PBEsol on r2SCAN geometries predicts that Y on Ti's site in amorphous Ti35Al15N50 (mean over sites) (remark: not checked against measurements; a learned potential made the glass; other atoms move most in some hops; some hops end in hardly any well; only 1 site gave a value; sites were chosen for an easy hop of the host's atom) has a relative activation energy for vacancy hopping vs Ti (barrier difference less binding) of -1.11 eV.